{"formula": "Zr3Ir2NiZn2Ga", "sg": "Cm", "xc": "rev-vdW-DF2", "DOS near E_F (about ±0.4 eV) [states/eV per atom]": 0.636}
{"formula": "Pd8SbP2", "sg": "C2/m", "case": "(100) slab, d_slab = 3.5 Å", "xc": "PBEsol", "workfunction [eV]": 4.72}
{"formula": "CrTiHfN3", "sg": "P3m1", "case": "neutral V_Ti defect, 24-atom host supercell", "xc": "MN15-L", "remark": "not the ground state", "DOS near E_F (about ±0.4 eV) [states/eV per atom]": 0.211, "spin polarization ratio near the Fermi energy [%]": 14.00, "M_tot per cell [Bohr magnetons]": 11.04, "largest single-site spin moment (m_max) [Bohr magnetons]": 3.073}
{"formula": "Sr2SnI6", "sg": "C2/m", "xc": "HISS+SOC", "theoretical lowest direct bandgap [eV]": 3.266, "hole effective mass m_h* harmonically averaged over directions [m₀]": 1.236}